Relaxed structures from a DFT study of randomly placed Mo atoms on Ir sites in Ir (Fm-3m); 12.0 per 100 lattice sites

They can include metastable forms, forms that only their symmetry keeps from distorting, and reference structures, such as a clean host or a free molecule. Many lattices were held, and may come from another functional. Learned potentials proposed many of the starting structures, and made any amorphous part.

A periodic cell (183 Ir and 25 Mo atoms), relaxed in PBEsol with the lattice free:
208
Lattice="3.8464 -9.6056 9.6081 3.8476 -7.6839 -11.5295 13.4512 5.7576 -0.0015" pbc="T T T"
Ir 15.35 -1.953 -9.668
Ir 5.771 -7.679 -9.605
Mo 7.708 -5.809 -9.609
Ir 11.539 -5.729 -9.61
Ir 17.26 -3.853 -9.605
Ir 9.652 -3.837 -9.626
Ir 13.426 -3.833 -9.614
Mo 5.777 -9.59 -7.711
Ir 9.593 -9.605 -7.669
Ir 3.845 -7.688 -7.68
Ir 7.664 -7.7 -7.669
Ir 11.529 -7.703 -7.695
Ir 5.784 -5.762 -7.689
Ir 17.32 -5.765 -7.676
Ir 9.634 -5.746 -7.707
Ir 13.452 -5.745 -7.687
Ir 7.673 -3.86 -7.688
Mo 11.528 -3.883 -7.663
Ir 15.395 -3.856 -7.659
Ir 13.44 -1.934 -7.708
Ir 15.369 0.041 -7.695
Ir 9.61 -11.532 -5.761
Ir 7.638 -9.617 -5.758
Ir 11.527 -9.594 -5.784
Ir 9.624 -7.68 -5.778
Ir 13.441 -7.676 -5.762
Ir 17.288 -7.66 -5.757
Ir 3.841 -5.765 -5.755
Ir 7.684 -5.766 -5.784
Ir 11.531 -5.763 -5.778
Ir 15.365 -5.788 -5.775
Ir 5.759 -3.865 -5.77
Ir 13.492 -3.857 -5.795
Ir 9.652 -3.845 -5.791
Ir 17.315 -3.847 -5.784
Ir 11.535 -1.942 -5.78
Ir 15.38 -1.893 -5.779
Ir 13.477 0.008 -5.791
Mo 5.779 -11.548 -5.749
Mo 5.764 -7.698 -5.728
Ir 7.688 -1.91 -5.746
Ir 11.529 -11.512 -3.866
Ir 5.758 -9.599 -3.857
Ir 7.707 -7.681 -3.866
Ir 15.381 -7.672 -3.852
Ir 19.21 -7.69 -3.857
Mo 5.772 -5.779 -3.867
Ir 3.873 -3.839 -3.862
Ir 13.459 -1.933 -3.879
Ir 7.706 -0.014 -3.864
Ir 15.371 0 -3.854
Ir 13.479 1.897 -3.851
Ir 9.614 -13.447 -3.838
Ir 7.685 -11.522 -3.835
Ir 15.381 -11.547 -3.846
Ir 9.619 -9.601 -3.841
Ir 13.466 -9.613 -3.85
Ir 17.298 -9.614 -3.84
Ir 3.849 -7.673 -3.845
Ir 11.534 -7.696 -3.818
Ir 9.611 -5.755 -3.846
Ir 13.459 -5.765 -3.832
Ir 17.299 -5.775 -3.848
Ir 15.375 -3.861 -3.811
Ir 7.674 -3.838 -3.814
Ir 11.529 -3.834 -3.843
Ir 5.769 -1.922 -3.842
Ir 9.628 -1.916 -3.825
Ir 11.533 -0.012 -3.848
Mo 15.371 -13.496 -1.95
Mo 9.631 0.017 -1.962
Ir 9.621 -15.338 -1.888
Ir 11.511 -13.473 -1.88
Ir 7.684 -13.444 -1.918
Ir 5.78 -11.513 -1.907
Ir 9.653 -11.515 -1.914
Ir 13.466 -11.522 -1.888
Ir 17.272 -11.544 -1.926
Ir 21.125 -11.522 -1.909
Mo 7.692 -9.595 -1.927
Ir 11.515 -9.607 -1.91
Ir 15.376 -9.591 -1.9
Mo 19.241 -9.625 -1.908
Ir 5.765 -7.673 -1.921
Ir 9.62 -7.715 -1.91
Ir 13.479 -7.701 -1.924
Ir 17.292 -7.688 -1.919
Ir 3.847 -5.75 -1.935
Mo 15.355 -5.752 -1.919
Ir 7.68 -5.746 -1.925
Ir 11.535 -5.746 -1.926
Mo 9.633 -3.893 -1.949
Ir 13.47 -3.865 -1.924
Ir 1.922 -3.844 -1.915
Mo 5.777 -3.85 -1.91
Ir 17.289 -3.85 -1.922
Ir 3.849 -1.958 -1.938
Ir 15.36 -1.955 -1.888
Mo 7.645 -1.877 -1.935
Ir 11.481 -1.904 -1.922
Ir 5.755 0.001 -1.908
Ir 13.487 0.008 -1.911
Ir 11.516 1.912 -1.911
Ir 13.456 3.849 -1.913
Ir 7.69 -15.361 0.004
Mo 9.611 -13.397 -0.006
Ir 7.706 -11.543 -0.015
Ir 11.537 -11.537 0.006
Mo 15.386 -11.455 -0.008
Ir 5.756 -9.589 -0.017
Ir 9.581 -9.605 -0.01
Ir 13.47 -9.603 0.006
Ir 17.323 -9.61 -0.023
Mo 3.852 -7.673 0.012
Ir 7.686 -7.682 -0.015
Ir 11.526 -7.668 0.01
Ir 15.362 -7.671 -0.021
Ir 19.242 -7.679 -0.018
Ir 5.749 -5.771 -0.008
Ir 9.617 -5.754 0
Ir 13.465 -5.776 -0.019
Ir 17.297 -5.779 -0.006
Ir 3.853 -3.839 -0.001
Ir 7.733 -3.818 -0.046
Ir 11.519 -3.834 -0.012
Ir 15.378 -3.849 0.015
Ir 5.789 -1.958 -0.02
Ir 1.945 -1.93 -0.005
Ir 13.447 -1.931 0.002
Ir 7.69 -0.071 -0.013
Ir 3.839 -0.003 0.019
Ir 11.529 -0.03 -0.012
Ir 15.382 -0.048 -0.001
Ir 5.75 1.939 -0.003
Ir 9.615 1.921 0.022
Ir 13.446 1.95 0.011
Mo 11.542 3.827 -0.013
Mo 9.635 -1.93 0.075
Ir 7.692 -13.463 1.943
Ir 9.62 -11.538 1.899
Ir 13.467 -11.546 1.919
Ir 7.705 -9.605 1.907
Ir 11.552 -9.607 1.939
Ir 15.373 -9.634 1.944
Ir 5.74 -7.7 1.905
Ir 9.61 -7.697 1.934
Ir 13.475 -7.711 1.92
Ir 17.313 -7.686 1.916
Ir 3.845 -5.752 1.901
Ir 7.678 -5.764 1.925
Ir 11.512 -5.76 1.939
Ir 15.394 -5.778 1.912
Ir 13.451 -3.857 1.921
Ir 5.758 -3.84 1.923
Ir 9.611 -3.829 1.904
Ir 17.297 -3.84 1.91
Ir 7.698 -1.934 1.905
Ir 11.545 -1.911 1.901
Ir 15.385 -1.928 1.92
Ir 5.751 0.017 1.928
Ir 9.608 -0.009 1.906
Ir 13.47 0.01 1.92
Ir 11.52 1.912 1.909
Ir 5.784 -11.513 1.951
Ir 1.906 -3.827 1.953
Ir 3.829 -1.928 1.951
Ir 7.675 -11.533 3.827
Ir 5.758 -9.608 3.841
Ir 9.613 -9.565 3.845
Mo 13.464 -9.601 3.823
Ir 11.542 -7.658 3.841
Mo 19.183 -7.675 3.828
Ir 5.778 -5.78 3.836
Ir 13.453 -5.743 3.847
Ir 7.681 -3.851 3.83
Ir 9.604 -1.93 3.837
Ir 3.851 -7.689 3.856
Ir 7.705 -7.688 3.861
Ir 15.361 -7.688 3.861
Ir 9.616 -5.777 3.882
Ir 17.313 -5.776 3.86
Ir 11.542 -3.862 3.86
Ir 3.818 -3.817 3.877
Ir 15.361 -3.83 3.861
Ir 13.456 -1.933 3.89
Ir 11.539 -0.056 3.857
Ir 15.372 0 3.856
Ir 15.393 -5.757 5.739
Ir 11.516 -1.968 5.741
Ir 5.761 -11.52 5.757
Ir 7.702 -9.6 5.773
Ir 5.783 -7.721 5.758
Mo 9.587 -7.693 5.761
Ir 13.439 -7.723 5.762
Ir 3.855 -5.752 5.756
Ir 7.701 -5.763 5.76
Mo 11.522 -5.779 5.774
Ir 9.617 -3.86 5.763
Mo 13.473 -3.847 5.775
Mo 17.293 -3.846 5.759
Ir 15.376 -1.942 5.763
Ir 5.744 -9.591 7.691
Ir 3.836 -7.683 7.675
Ir 7.679 -7.669 7.684
Ir 11.544 -7.686 7.683
Ir 9.624 -5.757 7.673
Ir 13.454 -5.768 7.712
Ir 15.392 -3.855 7.67

A periodic cell (183 Ir and 25 Mo atoms), relaxed in PBEsol with the lattice free:
208
Lattice="3.8414 -7.6842 -11.5272 -11.5357 3.8457 -7.6912 7.6863 11.5293 -3.8432" pbc="T T T"
Ir -0.027 5.817 -21.184
Ir -1.931 3.854 -21.143
Ir -3.849 3.848 -19.253
Ir -5.779 -1.935 -19.223
Ir -3.847 0.027 -19.217
Ir -1.934 1.929 -19.217
Ir -0.003 3.828 -19.203
Ir -1.906 5.757 -19.228
Ir 1.924 5.782 -19.214
Ir -0.021 7.692 -19.219
Ir -5.773 -3.843 -17.326
Ir -7.706 -1.958 -17.296
Ir -3.891 -1.916 -17.342
Ir -5.762 0.013 -17.304
Ir -1.918 0.008 -17.287
Ir -3.838 1.925 -17.274
Mo -0.052 1.929 -17.337
Ir 3.82 1.936 -17.294
Ir -1.909 3.826 -17.274
Ir 1.891 3.813 -17.289
Ir 5.743 3.898 -17.292
Ir -3.861 5.785 -17.296
Ir -0.001 5.759 -17.302
Mo 3.828 5.765 -17.282
Ir -1.94 7.687 -17.314
Ir 1.939 7.679 -17.289
Ir -0.028 9.62 -17.295
Ir -3.835 -3.842 -15.351
Ir -5.77 -1.928 -15.373
Ir -1.93 -1.919 -15.365
Ir 1.897 -1.916 -15.365
Ir -7.674 0.001 -15.385
Ir -3.843 -0.015 -15.356
Ir 0.02 0.024 -15.403
Ir 3.83 0.025 -15.372
Ir -5.783 1.939 -15.367
Ir -1.915 1.926 -15.385
Ir 5.757 1.909 -15.389
Ir -3.847 3.847 -15.37
Ir 3.839 3.845 -15.383
Ir 7.695 3.842 -15.373
Ir -5.768 5.742 -15.369
Ir -1.923 5.755 -15.38
Ir 1.909 5.774 -15.409
Ir 5.776 5.783 -15.375
Ir -3.848 7.716 -15.376
Ir 0.013 7.673 -15.37
Ir 3.836 7.694 -15.386
Ir -1.928 9.616 -15.365
Ir 1.921 9.594 -15.361
Ir -0.009 -3.829 -15.338
Mo 1.953 1.935 -15.322
Mo -0.037 3.895 -15.336
Ir -1.917 -3.847 -13.46
Ir 1.91 -3.819 -13.453
Ir -3.85 -1.927 -13.468
Mo 3.845 -1.927 -13.451
Ir -5.78 0.006 -13.462
Ir -7.713 1.932 -13.474
Ir -3.883 1.937 -13.45
Ir 0.012 1.924 -13.512
Ir 7.701 1.935 -13.462
Ir -5.784 3.846 -13.456
Ir -1.94 3.816 -13.451
Ir 1.915 3.824 -13.477
Ir -3.858 5.79 -13.486
Ir 3.857 5.77 -13.475
Ir -5.777 7.696 -13.46
Ir -1.928 7.676 -13.468
Ir -3.847 9.638 -13.459
Ir -0.015 9.583 -13.465
Ir -1.945 11.552 -13.451
Ir -0.007 -5.781 -13.439
Mo 0.001 -1.906 -13.427
Ir -1.923 0.005 -13.444
Ir 1.907 -0.01 -13.446
Ir 5.731 -0.027 -13.419
Ir 3.841 1.925 -13.418
Ir 5.776 3.844 -13.444
Mo 9.584 3.848 -13.419
Ir -0.008 5.773 -13.449
Ir 7.69 5.769 -13.407
Mo 1.923 7.679 -13.443
Ir 5.763 7.705 -13.438
Ir 3.805 9.579 -13.431
Ir 3.845 -3.836 -11.569
Ir -1.937 -1.908 -11.55
Mo 1.935 1.925 -11.556
Ir 1.895 9.597 -11.555
Ir 1.929 -5.773 -11.505
Ir -0.023 -3.809 -11.54
Ir 1.921 -1.942 -11.54
Ir 5.767 -1.932 -11.524
Ir -7.68 -0.025 -11.511
Ir -3.846 0.006 -11.522
Ir -0.007 0.033 -11.542
Ir 3.831 -0.009 -11.524
Ir -9.618 1.922 -11.526
Ir -5.764 1.913 -11.522
Ir -1.945 1.923 -11.497
Ir 5.78 1.914 -11.513
Ir -3.854 3.838 -11.509
Ir 0.012 3.827 -11.522
Ir 7.688 3.829 -11.546
Ir -7.685 3.868 -11.546
Ir 3.86 3.865 -11.534
Mo 5.753 5.748 -11.544
Ir -5.771 5.769 -11.535
Ir -1.936 5.771 -11.53
Ir 1.922 5.783 -11.5
Ir 9.608 5.777 -11.534
Ir -3.844 7.677 -11.521
Ir 0.017 7.683 -11.494
Ir 3.805 7.68 -11.545
Mo 7.68 7.709 -11.523
Ir -5.753 9.634 -11.542
Ir -1.927 9.619 -11.527
Ir -3.872 11.534 -11.543
Ir 0.028 11.511 -11.521
Ir -1.91 13.451 -11.511
Ir 1.914 -3.839 -9.605
Ir -0.007 -1.937 -9.58
Ir 3.871 -1.924 -9.584
Ir -5.752 0.032 -9.625
Ir -1.917 0.018 -9.602
Ir 1.922 0.009 -9.619
Ir 5.758 0 -9.598
Ir -7.706 1.936 -9.621
Mo -3.852 1.904 -9.612
Mo -0.022 1.905 -9.611
Ir 3.84 1.921 -9.598
Ir -9.6 3.848 -9.601
Ir -5.774 3.846 -9.607
Ir -1.892 3.842 -9.628
Ir 1.889 3.82 -9.59
Ir 5.758 3.834 -9.617
Mo -0.029 5.747 -9.641
Ir -7.687 5.759 -9.605
Ir -3.866 5.79 -9.628
Ir 3.863 5.782 -9.599
Ir 7.671 5.778 -9.622
Ir -5.788 7.673 -9.609
Ir -1.94 7.679 -9.596
Mo 1.952 7.7 -9.631
Ir 5.787 7.686 -9.59
Ir 9.588 7.696 -9.597
Ir -3.857 9.63 -9.613
Ir 0.011 9.576 -9.625
Ir 3.841 9.587 -9.602
Ir -1.902 11.544 -9.599
Ir 1.92 11.557 -9.59
Ir -0.017 13.462 -9.601
Ir -1.917 -1.915 -7.678
Ir 1.936 -1.947 -7.705
Ir -3.861 0.016 -7.673
Ir -0.003 0.018 -7.71
Mo 3.864 -0.001 -7.684
Ir -5.755 1.918 -7.69
Ir -1.951 1.941 -7.732
Ir 1.903 1.923 -7.694
Mo -11.506 3.849 -7.706
Mo -7.686 3.846 -7.686
Ir -3.852 3.83 -7.695
Ir 3.828 3.835 -7.698
Ir -5.765 5.754 -7.667
Ir -1.921 5.755 -7.684
Ir 1.892 5.776 -7.702
Ir 5.771 5.796 -7.67
Ir -3.836 7.719 -7.656
Ir 0.013 7.689 -7.71
Ir 3.868 7.705 -7.666
Mo 7.727 7.665 -7.728
Ir -1.927 9.599 -7.661
Ir 1.93 9.597 -7.706
Mo 5.728 9.657 -7.701
Ir 0 11.517 -7.671
Ir 3.832 11.537 -7.703
Mo -0.014 3.858 -7.635
Ir -1.903 0.016 -5.762
Ir 1.92 0.005 -5.761
Mo -3.845 1.921 -5.782
Ir 0.014 1.916 -5.759
Ir 3.856 1.92 -5.754
Ir -5.783 3.832 -5.777
Ir -1.947 3.845 -5.767
Ir 1.927 3.798 -5.755
Ir -3.864 5.793 -5.758
Ir 0.026 5.781 -5.784
Ir 3.871 5.755 -5.789
Mo -1.902 7.634 -5.782
Ir 1.925 7.693 -5.768
Ir 3.882 9.584 -5.758
Ir 7.671 9.582 -5.786
Ir 5.772 11.528 -5.769
Ir 0.008 -1.95 -5.721
Mo 5.744 7.663 -5.723
Ir -5.776 1.936 -3.858
Ir -1.933 1.929 -3.852
Mo 1.931 1.932 -3.861
Ir 0.002 3.865 -3.862
Ir 3.827 7.68 -3.86
Ir -0.019 0.01 -3.818
Ir 3.843 3.852 -3.826
Ir 1.917 5.76 -3.843
Ir 5.774 9.635 -3.841
Ir 0.03 1.905 -1.913
Ir 1.913 3.839 -1.936
Ir 3.828 5.763 -1.94

A periodic cell (183 Ir and 25 Mo atoms), relaxed in PBEsol with the lattice free:
208
Lattice="-0.0039 11.5179 -7.6792 0.0025 -7.6812 -11.5226 -15.3785 0.0052 -0.0001" pbc="T T T"
Ir -3.824 3.829 -19.176
Ir -11.56 3.856 -19.172
Ir -11.535 1.922 -17.306
Ir -7.665 1.882 -17.295
Ir -3.847 1.923 -17.304
Ir -9.62 3.842 -17.293
Ir -5.751 3.846 -17.282
Ir -1.897 3.839 -17.295
Ir -13.492 3.866 -17.285
Mo -0.007 1.873 -17.241
Ir -1.946 -1.896 -15.374
Ir -15.374 0.016 -15.357
Ir -11.526 -0.013 -15.366
Ir -7.694 0.012 -15.365
Ir -3.848 -0.001 -15.362
Ir -9.631 1.907 -15.353
Ir -1.911 1.921 -15.363
Ir -11.534 3.828 -15.357
Ir -3.849 3.824 -15.356
Ir -0.001 3.842 -15.376
Ir -9.594 5.747 -15.37
Ir -13.456 5.765 -15.376
Ir -9.582 -1.909 -15.346
Ir -5.769 -1.906 -15.342
Ir -13.462 1.931 -15.336
Ir -5.766 1.916 -15.346
Ir -7.696 3.822 -15.328
Ir -1.938 5.737 -15.343
Ir -5.804 5.779 -15.325
Mo -11.548 -1.911 -13.454
Mo -7.683 1.93 -13.455
Ir -9.608 -3.851 -13.416
Ir -13.455 -3.829 -13.447
Ir -5.775 -3.84 -13.435
Ir -1.914 -3.846 -13.44
Ir -7.694 -1.952 -13.44
Ir -3.822 -1.927 -13.425
Ir -0.009 -1.939 -13.421
Ir -13.464 -0.019 -13.433
Ir -9.609 -0.005 -13.44
Ir -5.764 0.006 -13.426
Ir -1.927 -0.016 -13.434
Ir -11.539 1.893 -13.425
Ir -3.832 1.899 -13.44
Ir -0.017 1.935 -13.438
Ir -13.448 3.838 -13.442
Ir -5.789 3.822 -13.443
Ir -1.932 3.831 -13.442
Ir -9.604 3.869 -13.424
Mo -7.662 5.742 -13.432
Ir -11.553 5.762 -13.424
Ir -3.821 5.752 -13.444
Ir -0.012 5.764 -13.421
Ir -9.606 7.675 -13.445
Ir -5.762 5.749 -11.567
Mo -13.474 -5.766 -11.546
Ir -5.778 -5.763 -11.514
Ir -9.621 -5.723 -11.498
Mo -1.94 -5.718 -11.51
Ir -3.806 -3.851 -11.546
Mo -11.529 -3.847 -11.526
Mo -7.686 -3.827 -11.502
Ir -0.012 -3.844 -11.514
Ir -13.42 -1.905 -11.521
Ir -9.619 -1.92 -11.511
Ir -5.789 -1.926 -11.533
Mo -1.933 -1.907 -11.516
Ir -11.544 0.004 -11.525
Ir -7.675 0.043 -11.528
Ir -3.825 0.003 -11.514
Ir -0.024 -0.021 -11.538
Ir -13.458 1.907 -11.529
Ir -9.591 1.917 -11.523
Ir -5.793 1.922 -11.518
Ir -1.91 1.923 -11.527
Ir -15.378 3.835 -11.519
Ir -11.516 3.846 -11.531
Ir -3.87 3.825 -11.532
Ir -7.677 3.853 -11.538
Ir -13.474 5.745 -11.522
Mo -9.635 5.767 -11.507
Ir -1.931 5.759 -11.523
Ir -15.375 7.679 -11.549
Ir -11.513 7.673 -11.514
Ir -7.712 7.689 -11.536
Ir -3.843 7.657 -11.506
Ir -15.374 -5.757 -9.652
Mo -11.515 -5.771 -9.563
Ir -3.838 -5.754 -9.61
Ir -7.688 -5.728 -9.623
Ir -13.444 -3.858 -9.621
Ir -9.621 -3.828 -9.598
Ir -5.768 -3.841 -9.597
Ir -1.927 -3.847 -9.619
Ir -11.565 -1.941 -9.623
Ir -7.663 -1.949 -9.579
Ir -3.823 -1.932 -9.619
Ir -0.035 -1.913 -9.598
Ir -13.462 0 -9.597
Ir -9.602 0 -9.593
Ir -5.77 0.02 -9.596
Ir -1.926 -0.011 -9.606
Ir -11.549 1.939 -9.568
Mo -7.713 1.913 -9.623
Ir -3.848 1.924 -9.579
Ir -0.006 1.925 -9.591
Ir -9.611 3.833 -9.618
Ir -5.772 3.826 -9.592
Ir -1.916 3.842 -9.603
Ir -13.462 3.855 -9.565
Ir -15.365 5.744 -9.584
Ir -11.556 5.771 -9.61
Ir -7.703 5.761 -9.587
Ir -3.814 5.767 -9.585
Ir -13.482 7.677 -9.601
Ir -9.603 7.678 -9.618
Ir -5.761 7.679 -9.613
Ir -1.92 7.68 -9.593
Ir -15.378 9.623 -9.599
Ir -11.522 9.6 -9.622
Ir -7.707 9.617 -9.598
Ir -3.847 9.601 -9.592
Ir -0.015 -3.851 -7.684
Ir -11.544 -3.843 -7.677
Mo -7.683 -3.813 -7.715
Ir -3.832 -3.835 -7.67
Ir -13.459 -1.915 -7.682
Ir -9.613 -1.926 -7.686
Ir -5.789 -1.923 -7.656
Ir -1.913 -1.916 -7.667
Ir -11.531 0.011 -7.688
Ir -7.682 0.039 -7.67
Ir -3.859 0.002 -7.715
Ir -0.004 0 -7.68
Ir -13.484 1.931 -7.695
Ir -9.575 1.913 -7.701
Mo -5.716 1.921 -7.677
Ir -1.922 1.95 -7.68
Ir -7.681 3.841 -7.705
Ir -3.852 3.843 -7.684
Mo -0.038 3.831 -7.694
Ir -11.543 3.855 -7.676
Mo -13.435 5.803 -7.681
Ir -9.641 5.765 -7.662
Ir -5.758 5.759 -7.675
Ir -1.887 5.756 -7.675
Ir -15.377 7.672 -7.656
Ir -11.532 7.674 -7.677
Ir -7.684 7.664 -7.677
Ir -3.871 7.694 -7.685
Mo -5.759 9.588 -7.679
Ir -1.905 9.624 -7.667
Ir -7.67 11.483 -7.68
Ir -13.498 9.607 -7.65
Ir -9.59 9.604 -7.647
Ir -13.443 -3.834 -5.769
Ir -5.813 -3.835 -5.758
Ir -1.937 -3.84 -5.764
Mo -7.673 -1.922 -5.765
Ir -3.831 -1.907 -5.769
Ir -0.003 -1.913 -5.767
Ir -5.757 -0.006 -5.771
Ir -1.919 0.013 -5.759
Ir -3.845 1.936 -5.775
Ir -13.474 3.849 -5.781
Ir -9.614 3.826 -5.757
Ir -5.759 3.818 -5.774
Ir -1.913 3.844 -5.75
Ir -15.376 5.751 -5.802
Ir -11.521 5.751 -5.757
Ir -7.69 5.768 -5.771
Ir -3.864 5.752 -5.764
Ir -13.457 7.696 -5.753
Mo -9.62 7.695 -5.76
Ir -5.759 7.69 -5.765
Ir -1.917 7.698 -5.762
Ir -11.53 -1.891 -5.739
Ir -13.465 0.022 -5.729
Ir -9.593 -0.015 -5.742
Ir -15.377 1.924 -5.737
Ir -11.57 1.93 -5.746
Ir -7.706 1.92 -5.746
Ir -13.496 -1.905 -3.864
Ir -1.903 -1.918 -3.86
Ir -11.508 0.019 -3.868
Ir -3.855 0.003 -3.852
Ir -5.784 1.921 -3.861
Ir -1.919 1.893 -3.853
Ir -7.692 3.838 -3.859
Ir -15.373 3.857 -3.861
Ir -13.448 5.781 -3.852
Mo -9.669 -1.956 -3.821
Ir -5.766 -1.913 -3.842
Mo -7.63 -0.011 -3.838
Mo -0.017 -0.041 -3.83
Mo -9.642 1.936 -3.836
Mo -13.429 1.959 -3.841
Ir -11.53 3.828 -3.834
Ir -3.846 3.865 -3.831
Ir -9.608 0.025 -1.972
Ir -7.671 1.906 -1.951
Ir -13.454 0.007 -1.94
Ir -5.75 -0.003 -1.911
Ir -1.916 0.009 -1.909
Ir -11.546 1.914 -1.922
Ir -3.836 1.91 -1.922
Ir -0.003 1.909 -1.915
Mo -15.374 -0.01 -0.04
